## LaInB₂O₆ in No. 148, wavelength: 193, thickness: 1200, diameter: 40, bias: 3, gap: HSE06, bands: semilocal
HSE06, with r²SCAN's spin-orbit correction results
calculated band gap in the photodiode: 5.84 eV

## ZnHg₃As₂Br₂ in No. 7, wavelength: 355, thickness: 2000, diameter: 80, bias: 5, gap: HSE06, bands: semilocal
HSE06, with r²SCAN's spin-orbit correction results
calculated band gap in the photodiode: 2.26 eV